Q: What does DFT-r2SCAN give for MgZnMo2O8 (P2) (shear strain of +0.75% between the [010] and [001] directions)?
A: The electron effective mass m* is 1.45 m_0.

Task: estimate the r2SCAN+D3(BJ) result for Ga4TeS3 (Pm) (shear strain of +2.25% between the [100] and [010] directions) (remark: doubtful).
Answer: electron effective mass m* 0.25 m_0

Q: What does rVV10 give for ZnCoS2 (P-4m2)?
A: The electron effective mass m* is 2.28 m_0.

Q: What does r2SCAN+D3(BJ) give for bromine (Br) (Cmce) (under 4 GPa)?
A: The electron effective mass m* is 1.83 m_0.